Task: estimate the ωB97X-D3(BJ) result for gas-phase ligand exchange between Ga(C2H5)2F and Zn(C2H5)2 to form Ga(C2H5)3 and Zn(C2H5)F.
Answer: distance between the newly bonded Ga and C atoms in the first product 1.98 Å, Mayer bond index for the Ga-C bond formed in the first product 1.01, first product's Hirshfeld charge on gallium 0.50 e, interatomic distance R(Zn-F) of the newly created bond in the second product 1.76 Å, Zn–F Mayer bond order in the second product (new bond) 0.79 and Hirshfeld charge at the Zn center of the second product 0.56 e

Task: estimate the ωB97X-D3(BJ) result for the pre-reaction complex of the gas-phase ligand exchange Pt(CH2CHCH2)2 + Ga(CH3)3 → Pt(CH2CHCH2)(CH3) + Ga(CH2CHCH2)(CH3)2 (spin multiplicity 1).
Answer: d(Ga–C) for the bond formed by the reaction 3.34 Å and Ga-C Mayer bond order (bond formed by the reaction) 0.03

Task: estimate the ωB97X-D3(BJ) result for the gas-phase conversion of GaH(CH3)2 to GaH2(CH3) via protonolysis by H2 with release of CH4.
Answer: reacting Ga-C bond length in reactant 1 1.97 Å, Mayer bond index for the Ga-C bond that reacts in the first reactant 1.03, Hirshfeld atomic charge on gallium in reactant 1 0.47 e, interatomic distance of the second reactant's H–H bond involved in the reaction 0.76 Å and Mayer bond order of the reactive hydrogen–hydrogen bond in reactant 2 1.00